DFT results

monoclinic KRbLaYTe4 [#10], (001)-plane biaxial strain: +0.8% / DFT (r2SCAN) / lowest ω_opt(Γ) (< 0 if imaginary) 48.10 cm⁻¹
L12 PdCu3, at a pressure of 3 GPa / hybrid DFT (HSE06) / lowest ω_opt(Γ) (< 0 if imaginary) 148.5 cm⁻¹
tetragonal CdSe [#136] / DFT-PBEsol / lowest ω_opt(Γ) (< 0 if imaginary) 12.64 cm⁻¹ / lattice thermal conductivity (κ_xx + κ_yy + κ_zz)/3 at room temperature 2.614 W/m·K / phonon thermal conductivity perpendicular to the c-axis at room temperature 2.353 W/m·K / c-axis component of the lattice thermal conductivity tensor at room temperature 3.138 W/m·K / κ_l,avg (300 K, no isotope scattering) 2.643 W/m·K [experiment: CdSe (hexagonal, P63mc): thermal conductivity = 9 W/(m K); CdSe (hexagonal, point group 6mm, P63mc): thermal conductivity = 6.2 W/(m K) (single crystal, in the basal plane, 293 K), thermal conductivity = 6.9 W/(m K) (single crystal, along c, 293 K)]
trigonal Li3GdAs2 [#164] / DFT (r2SCAN) / lowest ω_opt(Γ) (< 0 if imaginary) 108.9 cm⁻¹